DFT results

formula & symmetry & case & theory & remark & result \\
\hline
ordered Hf$_{0.5}$Zr$_{0.5}$O$_{2}$ & Pc, No. 7 & silicon-vacancy pair (Si$_{\mathrm{Hf}}$–V$_{\mathrm{O}}$), polar orthorhombic phase, Hf and Zr in alternate (001) planes, charge +2, on the O site with 2 Hf at 2.04 to 2.14 Å and 1 Zr at 2.17 Å, atom: O with 1 Si at 1.68 Å, 2 Zr at 2.24 to 2.74 Å and 1 Hf at 2.77 Å, 1.7 Å from the defect & r2SCAN & - & net Bader charge on O in the ground state -1.53 e; Δq$_{Bader}$(O) relative to the pristine bulk -0.19 e \\
a-SiO$_{2}$ slab with 4.1 surface OH per nm² & - & reaction O-H* + MoO2Br2 → O-MoO2Br* + HBr, 1.45 nm² supercell, gas pressure 10 Pa & transition-state theory on r2SCAN+rVV10 & this method missed its lab check on sticking probabilities; one patch of a glass that a learned potential made; the slab has a lower form & k$_{B}$ T² d ln k/dT for the reaction from the adsorbed state at 250 °C 0.72 eV; log10(ν / s⁻¹) of the reaction out of the adsorbed state at 250 °C 12.6; log k (base 10, k in s⁻¹) for the surface reaction from the adsorbed state at 250 °C 5.7; lg(k$_{rev}$/s⁻¹), T = 250 °C 10.1; log10 of the reactive sticking probability at 250 °C -4.6 \\